DFT results

- LaYRu2Ge2Si4 (Amm2): r²SCAN unit cell dimension a 6.000 Å, lattice parameter b 5.984 Å, c lattice constant 10.11 Å, ρ_calc 6.292 g/cc, average nearest-neighbor distance 2.503 Å
- Sc2PN (P4/mmm, No. 123): r²SCAN unit cell dimension a 3.496 Å, c lattice constant 4.989 Å, ρ_calc 3.674 g/cc, average nearest-neighbor distance 2.472 Å, d_min(N–first shell) 2.472 Å, maximum first-shell N–neighbour separation r_max 2.495 Å
- Y2NS (R3m, No. 160): LDA calculated bandgap energy 0.0 eV
- Cu7Sn (Fm-3m, No. 225): HSE06 incompressibility 118 GPa